When CH3C(CH)C(CH3)CHO adsorbed on the Ru (10-15) facet is calculated with r²SCAN+rVV10//rev-vdW-DF2 (remark: the same calculation in rev-vdW-DF2 missed its lab check), the formation energy referenced to gas-phase CH4, H2O and H2 is 4.29 eV.